First-principles data

the magnesium palladium platinum boride Mg₂Pd₅PtB [I4mm, No. 107] was studied in RPA@r²SCAN, where its mixing enthalpy with respect to Fm3̄m Mg₂Pt₆B and Fm3̄m Mg₂Pd₆B equals -4.493 meV/atom.